Calculated properties

HSE06 on r²SCAN geometries predicts that an H atom (of a hydroxyl; nearest O at 1.013 and 1.56 Å; its O has In at 2.25 Å (which has 5 O), In at 2.28 Å (6 O), In at 2.36 Å (7 O)) at interstitial H (charge -1; as a hydroxyl; nearest metals In at 2.5 Å, In at 2.5 Å, In at 2.6 Å, In at 2.8 Å and In at 3.2 Å) in amorphous In-Ga oxide (In:Ga = 3:1) (remark: such values missed their lab check, which had only other elements; a learned potential made the glass; metals trap two of the electrons, and in HSE06 such forms are almost never as stable as charge +1; includes a lasting rearrangement of the glass) has a quadrupole coupling C_Q of ²H of 0.162 MHz and a field-gradient asymmetry η of 0.08.
r²SCAN predicts that a Zn atom (bonded to 4 O; to 3 O without the defect; 2.58 Å from the defect) at interstitial H (charge +1; as a hydroxyl; nearest metals Ga at 2.4 Å, Zn at 2.6 Å, In at 2.7 Å, Ga at 3.2 Å and Zn at 3.3 Å) in amorphous InGaZnO4 of low density (4.75 g/cm³) (remark: such values missed their lab check; a learned potential made the glass; includes a lasting rearrangement of the glass) has a quadrupole coupling C_Q of ⁶⁷Zn of -38.1 MHz and a field-gradient asymmetry η of 0.54.
r²SCAN+rVV10 on r²SCAN geometries gives cleavage through a sheet of Al on Cu sites in the (111) plane of Cu (Fm-3m) (2.01 Al per nm² or 1 per 9 primitive cells of the plane, neutral cell, cut between atomic planes 2.06 Å apart) (remark: not checked against measurements) a relaxed work of separation (both faces together) of 3.65 J/m².
TASK gives an O vacancy with 2 N in place of 2 O beside it near the interface of orthorhombic HfO2(100) on amorphous SiO2 (0.7 Å from interface 1, on the orthorhombic HfO₂ side) (remark: one site in one model; shallow levels aren't counted; involves a charge at which two N have bonded as N2 or its anion; the defect moves or rebonds away from this site; includes a wider rearrangement of the stack; its depth differs with its charge) a stable charge with the Fermi level at the VBM of orthorhombic HfO2 of 6 e and a stable charge with the Fermi level at the CBM of orthorhombic HfO2 of -2 e.
r²SCAN predicts that the Mn_Ir-H_i pair in iridium (Fm-3m, cubic) (108-site cell, d_pair = 4.30 Å, 1 host neighbor in common, CN(H–Ir) = 6) (remark: not checked against measurements) has a binding energy (positive if they attract) of 0.018 eV.
HSE gives (V_O + N) near the interface of β-Ga₂O₃(-201) with overlying amorphous Al₂O₃ (1.1 angstroms inside the Al₂O₃ (amorphous) from interface 1) (remark: one site in one model; shallow levels aren't counted; a more oxidized form may be more stable) a stable charge with the Fermi level at the VBM of β-Ga2O3 of 3 e and a stable charge with the Fermi level at the CBM of β-Ga2O3 of -1 e.
PBEsol on HSE06 geometries gives vanadium (V, which isn't a vacancy) on Hf's site in monoclinic HfO2 (P21/c) (charge +2, spin 1/2, about C1 symmetry, nucleus: O with 3 Hf at 2.05 to 2.14 Å, 2.55 Å from the atom with the most spin) (remark: a lower, rearranged state exists) an isotropic ¹⁷O hyperfine coupling a of -12.3 MHz, an axial ¹⁷O hyperfine coupling b (A∥ = a + 2b) of -24.7 MHz, a quadrupole coupling eQVzz/h of ¹⁷O of -1.90 MHz and a net spin on the atom (in its Voronoi cell) of 0.159 electrons.
PBEsol on r²SCAN geometries predicts that an extra Ni atom in amorphous MgSiO3 (mean over cells' lowest sites) (remark: not checked against measurements; a learned potential made the glass; charge or spin leaves the guest in some cells; an electronic state is unsure; this method may prefer other sites; inside a band) has a transition level above valence band (+3/+2) of -0.84 eV.
HSE06 on r²SCAN+rVV10 geometries gives wurtzite Zn0.67Mg0.33O with Li on 8.33% of the cation sites and compensating vacancies on 4.17% of the O sites (stress-free, one quasi-random Zn28Mg16Li4O46 cell, uniform polarization reversal through the layered hexagonal structure) (remark: not checked against measurements) a switching barrier of 53.0 meV per formula unit.
ωB97M-V/SMD//B3LYP-D4 gives the breaking by HF in the presence of H₃O⁺, in water, of the Si-Si bond of an edge SiF₂-Si on a ten-atom silicon cage capped with H (a (100)-face cluster model of silicon) (microsolvated by 3 additional H2O, c(preassociated etchant) = 1 mol/L, associative path) (remark: this method missed its lab check; no saddle was found, so a constrained structure stands in for it) an electronic energy of the second transition state relative to the separated reactants (Si-Si breaks) of 20.6 kJ/mol.
rev-vdW-DF2 predicts that the reaction Hf(NH)Cl* → HfCl* + NH* on Hf/N-terminated HfN(100) has a Hf-N distance in the transition state (breaking bond) of 3.20 Å, a magnitude of the transition state's imaginary frequency (rigid slab) of 44 cm-1, a net Bader charge on the adsorbate in the transition state of -1.05 e and a zero-point correction to the forward barrier of -0.02 eV.
r²SCAN+rVV10 predicts that the reaction SiH(NMe2)3 → SiH(NMe2)2* + NMe2* (dissociative adsorption) on clean anatase-TiO₂(101) (in-plane supercell area of 1.16 nm²) (remark: not checked against measurements) has an adsorption energy before reaction (negative if bound) of -1.47 eV, a reaction energy (from the separated reactants to the product) of -1.53 eV and a reaction energy (from the separated reactants to the product, at the best site found) of -2.00 eV.
PBEsol ΔSCF on r²SCAN+rVV10 geometries gives a surface Zn atom (bonded to 2 O and 2 F, and to F of the adsorbate; 2.7 Å below the adsorbate-free surface's top heavy atom) beside reacted HF (split into F (on Zn) and H (on O)) on wurtzite ZnO(10-10) face after fluorination to 11.9 F atoms per nm² (adsorption density 0.75 nm⁻²) (remark: its lab check passed, but had no case like this; the surface is metastable, as it has a lower form; other products may be lower) a core-level Zn 2p3/2 binding-energy shift (relative to the substrate's own line) of 0.72 eV.
HSE predicts that the Si_La defect in hexagonal lanthanum oxide (P-3m1, trigonal) (N↑ − N↓ equivalent to 1 μB at q = 0 and 0 μB at q = -1, higher-lying local minimum at q = 0) (remark: one charge is never the lowest (negative U); such values missed their lab check) has a relaxation energy (charge 0, from the geometry of charge -1) of 1.38 eV, a Huang Rhys factor (charge 0, from the geometry of charge -1) of 40, an effective phonon energy (charge 0, along the 0/-1 configuration coordinate) of 30 meV, a relaxation energy (charge -1, from the geometry of charge 0) of 1.32 eV, a Huang Rhys factor (charge -1, from the geometry of charge 0) of 37 and an effective phonon energy (charge -1, along the 0/-1 configuration coordinate) of 32 meV.
rev-vdW-DF2 gives the reaction Al(CH3)2Cl* → Al(CH3)Cl* + CH3* on Al-terminated γ-TiAl(110) precovered with 8.8 Cl per nm² (1.37 nm² cell) (remark: this method missed its lab check on clean surfaces' barriers; the layer has a lower arrangement that the search missed; the barrier may be far too high, as the path may not begin at the reactant's lowest pose; the saddle has no imaginary mode on a rigid slab; the surface itself rearranges; counts from the reactant's rearranged layer; the top may be too high, as its layer is in a higher form than the reactant's; the search may have missed a lower arrangement of the layer; may include a further rebuilding of the surface; the layer is metastable; the saddle is mainly another motion than the bond's breaking) an energy of the transition state relative to the gas-phase reactant of 1.34 eV.
r²SCAN+rVV10 on rev-vdW-DF2 geometries gives an ordered monolayer of the amine C12H27N (R-NH2 → RNH2*, R = dodecyl) on Re(0001) (clean surface) (4.36 × 10¹⁴ molecules/cm², 2 per cell) (remark: not checked against measurements) a reaction energy per molecule (from the uncoated surface and the gas, negative if favourable) of -2.04 eV and a work function of the uncoated surface of 5.17 eV.